DFT results

DFT-HSE06 predicts that N_O near the Al$_2$O$_3$/Al$_{0.25}$Ga$_{0.75}$N(0001) interface (4.5 Å inside the a-Al$_2$O$_3$ layer, measured from interface 2 with the N-face (000$\bar{1}$) of Al$_{0.25}$Ga$_{0.75}$N, site bonded to 3 Al atoms) (remark: one site in one model; this method missed its lab check; includes rebonding) has a vertical charge transition level above the Al$_{0.25}$Ga$_{0.75}$N VBM (charge 0 → -1) of 3.96 eV, an E(q = -1, geometry of q = 0) − E(q = -1, relaxed geometry) of 2.08 eV, a vertical charge transition level above the Al$_{0.25}$Ga$_{0.75}$N VBM (charge -1 → 0) of 0.02 eV, an E(q = 0, geometry of q = -1) − E(q = 0, relaxed geometry) of 1.87 eV and a mass-weighted structural difference between the equilibrium geometries in charge states 0 and -1 of 4.0 amu^½ Å.